{"formula": "Pn-3m SiC2N4(110)/P-43m Cu3VSe4(110) stack", "xc": "r2SCAN+rVV10", "shortest distance across [Å]": 1.94}
{"formula": "Pbcn Mo2C(010)/Pbam Bi2Al4O9(001) stack", "xc": "r2SCAN+rVV10", "shortest distance across [Å]": 1.91, "interface dipole [eV]": 0.76}
{"formula": "Pna2_1 MgSiN2(010)/P3_221 SiO2(10-10) stack", "xc": "r2SCAN+rVV10", "shortest distance across [Å]": 1.67}
{"formula": "P63/mmc CuS(0001) on I4/mmm Bi2O2Se(101)", "xc": "r2SCAN+rVV10", "shortest distance across [Å]": 2.01, "interface dipole [eV]": 1.16}
{"formula": "C2/m Ni3Sn4(001)/F-43m GaSb(100) stack", "xc": "r2SCAN+rVV10", "shortest distance across [Å]": 2.31, "interface dipole [eV]": 0.11}
{"formula": "F-43m InP(100) on P63mc BeO(10-10)", "xc": "r2SCAN+rVV10", "shortest distance across [Å]": 2.21}
{"formula": "P2_1/m ZrTe3(10-1)/R3c BiAlO3(11-20) stack", "xc": "r2SCAN+rVV10", "shortest distance across [Å]": 1.98}
{"formula": "I4_1/amd YSi2(001)/Fd-3m La2Sn2O7(100) stack", "xc": "r2SCAN+rVV10", "shortest distance across [Å]": 1.65, "interface dipole [eV]": -0.45}